Simulation summary

formula, space group, system, method, remark, result
PdSr, "R-3m, no. 166", constrained to the SrCu lattice, r2SCAN+SOC, -, density of states within about 0.2 eV of the Fermi level 0.621 states/eV per atom; mean Fermi velocity 2.986 10⁵ m/s
GaRhFeZr, "F-43m, no. 216", -0.75% biaxial strain parallel to (001), BLYP, -, "density of states within about 0.2 eV of the Fermi level 0.202 states/eV per atom; mean Fermi velocity 2.604 10⁵ m/s; energy relative to the unstrained cell 1.559 meV/atom; mean in-plane stress, positive in tension -1.963 GPa"
ZnNiPtTi, "I-4m2, no. 119", "-2.25% [100] uniaxial strain, lateral dimensions fixed", LAK, "doubtful: the average over energy may be far from the value at the Fermi level itself, and can even change the other way", density of states within about 0.2 eV of the Fermi level 0.348 states/eV per atom
Y2SbO2, "I4/mmm, no. 139", -, r²SCAN, -, "density of states within about 0.2 eV of the Fermi level 0.127 states/eV per atom; Drude plasma energy (mean over directions) 4.766 eV; Drude plasma energy (in the basal plane) 5.833 eV; Drude plasma energy (along c) 0.314 eV; resistivity times mean free path, ρλ (mean over directions) 24.97 10⁻¹⁶ Ω m²; resistivity times mean free path, ρλ (in the basal plane) 16.67 10⁻¹⁶ Ω m²"
IrCo5, "C2/m, no. 12", -, r²SCAN, -, density of states within about 0.2 eV of the Fermi level 0.802 states/eV per atom; spin polarisation near the Fermi level -56.06 %; largest spin moment on one atom 2.015 μB
RhNaBr6, "R-3, no. 148", -, GGA-PBEsol, -, density of states within about 0.2 eV of the Fermi level 0.833 states/eV per atom; shear modulus (Hill average) 6.60 GPa; Young's modulus (Hill average) 17.97 GPa; elastic constant C11 32.02 GPa; elastic constant C12 15.47 GPa; elastic constant C13 14.28 GPa
Mn2SrSb2, "P-3m1, no. 164", +1% biaxial strain parallel to (0001), AM05, not the ground state, density of states within about 0.2 eV of the Fermi level 1.300 states/eV per atom; spin polarisation near the Fermi level -53.74 %; largest spin moment on one atom 3.271 μB
VFeCoSi, F-43m, -, BEEF-vdW, -, density of states within about 0.2 eV of the Fermi level 0.488 states/eV per atom; mean Fermi velocity 1.890 10⁵ m/s; spin polarisation near the Fermi level 85.89 %; largest spin moment on one atom 1.089 μB
PdTa2, "I4/mmm, no. 139", -, HSE, -, density of states within about 0.2 eV of the Fermi level 0.794 states/eV per atom; mean Fermi velocity 4.356 10⁵ m/s
Ga5FeHf, "P4/mmm, no. 123", "ε_[100] = -3.6%, uniaxial", r²SCAN, -, "density of states within about 0.2 eV of the Fermi level 0.309 states/eV per atom; energy relative to the unstrained cell 13.36 meV/atom; uniaxial stress, positive in tension -7.505 GPa"
L12 Pd3Cr, -, +4.5% [110]/[001] shear strain, HSE, not the ground state, density of states within about 0.2 eV of the Fermi level 0.628 states/eV per atom; spin polarisation near the Fermi level 47.07 %; largest spin moment on one atom 3.684 μB; energy relative to the unstrained cell -17.18 meV/atom; shear stress 3.671 GPa
LaPtAl4Ge2, R-3m, -, HSE12, -, density of states within about 0.2 eV of the Fermi level 0.145 states/eV per atom
Zn4HfMg, "P6/mmm, no. 191", -, HSE, -, density of states within about 0.2 eV of the Fermi level 0.241 states/eV per atom
Al4Cu5Hf, "P4/mmm, no. 123", -, HISS, -, density of states within about 0.2 eV of the Fermi level 0.283 states/eV per atom
Al3Cu2AuZrSc2, "Amm2, no. 38", -, HSE, -, density of states within about 0.2 eV of the Fermi level 0.484 states/eV per atom
Cu2CdSnSeTe3, Cm, -3% uniaxial strain along [010], GGA-PBEsol, -, "density of states within about 0.2 eV of the Fermi level 0.074 states/eV per atom; energy relative to the unstrained cell 4.728 meV/atom; uniaxial stress, positive in tension -1.776 GPa"
CuLi, Pm-3m, -, GW (G0W0 from PBEsol), -, density of states within about 0.2 eV of the Fermi level 0.312 states/eV per atom
Cu3AsS4, "P-43m, no. 215", at 0.5 GPa, r²SCAN, -, density of states within about 0.2 eV of the Fermi level 0.267 states/eV per atom
ordered InAs0.25P0.75, "Pm-3m, no. 221", "ε_[110] = -2%, uniaxial", LDA, -, density of states within about 0.2 eV of the Fermi level 0.567 states/eV per atom
AlYSi, "I41md, no. 109", -, HSE, -, density of states within about 0.2 eV of the Fermi level 0.092 states/eV per atom
NiPdV, "P-6m2, no. 187", -, HISS, -, density of states within about 0.2 eV of the Fermi level 0.528 states/eV per atom; mean Fermi velocity 5.711 10⁵ m/s
PtSrSi3, "I4mm, no. 107", at 5 GPa, r²SCAN, -, density of states within about 0.2 eV of the Fermi level 0.272 states/eV per atom
L12 TiPd3, Pm-3m, -, r2SCAN+rVV10, "doubtful: the average over energy may be far from the value at the Fermi level itself, and can even change the other way", density of states within about 0.2 eV of the Fermi level 0.482 states/eV per atom
MoSi2C3, "I-4m2, no. 119", -, MS1, -, density of states within about 0.2 eV of the Fermi level 0.520 states/eV per atom
Pd2NiRu5, I4/mmm, -, GGA-PBEsol, -, density of states within about 0.2 eV of the Fermi level 1.384 states/eV per atom; shear modulus (Hill average) 141.0 GPa; Young's modulus (Hill average) 363.7 GPa; elastic constant C11 436.3 GPa; elastic constant C12 214.3 GPa; elastic constant C13 223.5 GPa
L12 Ni3Cr, "Pm-3m, no. 221", -, GGA-PBEsol, -, density of states within about 0.2 eV of the Fermi level 1.135 states/eV per atom; mean Fermi velocity 1.935 10⁵ m/s; spin polarisation near the Fermi level 77.69 %; largest spin moment on one atom 2.051 μB
Sn2Hf, "Cmcm, no. 63", -1.5% biaxial strain parallel to (001), HSE, -, "density of states within about 0.2 eV of the Fermi level 0.277 states/eV per atom; energy relative to the unstrained cell 4.529 meV/atom; mean in-plane stress, positive in tension -2.225 GPa"
In4Se3, "R-3m, no. 166", constrained to the In4Te3 lattice, HSE, -, density of states within about 0.2 eV of the Fermi level 0.354 states/eV per atom
HgPbSeTe, "P-6m2, no. 187", -, v2-sregTM, -, density of states within about 0.2 eV of the Fermi level 0.120 states/eV per atom
AuPdIn, C2/m, -, r2SCAN+SOC, -, density of states within about 0.2 eV of the Fermi level 0.359 states/eV per atom
RuV2Ti, "F-43m, no. 216", at 9 GPa, N12, -, density of states within about 0.2 eV of the Fermi level 1.116 states/eV per atom; mean Fermi velocity 3.892 10⁵ m/s
PdNbTa2, "P4/mmm, no. 123", -, LDA (VWN)+SOC, -, density of states within about 0.2 eV of the Fermi level 0.961 states/eV per atom; mean Fermi velocity 3.549 10⁵ m/s